At the PET-MAD-S 1.6 (machine-learned potential) level, TlHF2 [P4/mmm] shows a B0 of 67 GPa. According to DFT-PBEsol, LiMg2 [P-62m] has a B0 of 30 GPa. At the SevenNet-0+D3(BJ) (machine-learned potential) level, InSbSTe2 [R3m] shows a B0 of 42 GPa. According to DFT-PBEsol, Zn2GaSc3O8 [R-3m] has a B0 of 165 GPa.